Within HSE, MgMnCoPt (P-42m, No. 111) ((100) biaxial strain, ε = +2%) is found to have a calculated Eg of 0.00 eV.